Simulation summary

formula & space group & system & method & remark & result \\
\hline
PtCd$_5$ & P-62m, No. 189 & - & PET-OMat-S (machine-learned potential) & - & formation energy per atom -0.12 eV per atom \\
MgCu$_2$Ga & P4/mmm, No. 123 & +3.6% shear deformation between [100] and [001] & r2SCAN & - & average distance from each atom to its closest neighbor 2.595 Å; min. Ga–1NN distance 2.595 Å; distance from gallium to the furthest atom in its first coordination sphere 2.879 Å \\
La$_3$FeSn & P4mm, No. 99 & - & AM05 & - & DOS within ~0.2 eV of E$_F$ 0.558 states/eV per atom \\
RbKAuP & Ama2, No. 40 & - & HSE06 & doubtful: it includes the strain energy of another functional's geometry & formation energy per atom -0.49 eV per atom \\
Hf$_3$ZrTi$_2$Au$_3$Cu$_3$ & Cmm2, No. 35 & +2.4% uniaxial deformation along [001], cell otherwise fixed & PBEsol & - & calculated energy gap 0.00 eV \\
WTa$_2$Mo$_3$ & Cmm2, No. 35 & - & PBEsol & - & calculated energy gap 0.00 eV \\
Zr$_2$In$_2$N & R-3m, No. 166 & - & PET-MAD-S 1.6 (machine-learned potential) & - & C$_{44}$ 37.24 GPa; Voigt-Reuss-Hill Poisson ratio ν$_{VRH}$ 0.275; aggregate compressional wave velocity V$_P$ 4.617 km/s; transverse acoustic velocity v$_T$ in polycrystalline form 2.572 km/s; Debye temperature from elastic constants 318.3 K \\
V$_4$MoAl & P4/mmm, No. 123 & - & PBEsol & - & DOS within ~0.2 eV of E$_F$ 0.801 states/eV per atom; G$_{VRH}$ 58.75 GPa; Young's modulus (Voigt–Reuss–Hill average) 159.7 GPa; C$_{11}$ 302.8 GPa; C$_{12}$ 143.6 GPa; C$_{13}$ 133.0 GPa \\
Sn$_3$Ge$_4$C & P3m1, No. 156 & -1% [0001] uniaxial strain & HSE06 & - & calculated energy gap 0.00 eV \\
Al$_5$Ga & C2, No. 5 & - & HSE06 & doubtful: the cell and its end members may not have kept one structure & enthalpy of mixing ΔH$_{mix}$ with respect to pure R-3m gallium and R-3m aluminum -26.73 meV/atom \\
NbMoS$_4$ & Amm2, No. 38 & - & HSE06+D3(BJ) & - & DOS within ~0.2 eV of E$_F$ 0.299 states/eV per atom \\
AuInGa2 & P4/mmm & - & PBEsol & - & ρ$_{0λ}$ within the basal plane 7.819 10⁻¹⁶ Ω m²; ρ$_0$ × λ (∥ c) 8.131 10⁻¹⁶ Ω m²; Voigt-Reuss-Hill Poisson ratio ν$_{VRH}$ 0.440; aggregate compressional wave velocity V$_P$ 2.776 km/s; transverse acoustic velocity v$_T$ in polycrystalline form 0.911 km/s; Debye temperature from elastic constants 115.0 K \\